bare Cu(111) surface, Cl atom (bonded to 3 Cu of the surface) of the adsorbed product of the step WCl5 → WCl4* + Cl*, θ = 1.14 nm⁻² | r2SCAN+rVV10 (remark: may be in another magnetic state; the product may have lower forms) | minimum Cl–Cu bond distance to the substrate: 2.33 angstrom | max. Cl-Cu bond length (adsorbate-substrate): 2.39 angstrom | height above the topmost non-hydrogen atom of the adsorbate-free surface: 1.9 angstrom